Calculated properties

* GaSBr (space group Pmn21, #31): BEEF-vdW bulk modulus K 15 GPa
* L12 FePd3, +4.5% biaxial strain in the (110) plane: OFR2 volume 14.9 Å³ per atom
* Ag3Sb (space group Pmmn, #59), +2.25% biaxial strain in the (010) plane, other dimensions held: HISS+SOC electronic density of states near the Fermi level (within about 0.2 eV) 0.115 states/eV per atom, strain energy 9.723 meV atom⁻¹, mean biaxial stress (tension positive) 3.300 GPa
* MnCoB (space group Ima2, #46): DFT-HSE06 theoretical energy band gap 0.00 eV
* Sr2Ca2Bi2S (space group I4/mmm, #139), -4.5% uniaxial strain along [001]: MN12-SX theoretical direct band gap 1.559 eV
* Mn2RhB2 (space group Cmmm, #65), +4.5% shear strain between [010] and [001]: DFT (LDA) theoretical energy band gap 0.00 eV
* ZnSiP2 (space group P-4m2, #115): PET-MAD-S 1.6 (machine-learned potential) volume 18.9 Å³ per atom
* Ca3LaFe4C4 (space group I4mm, #107): DFT-r2SCAN ΔEf -0.03 eV/atom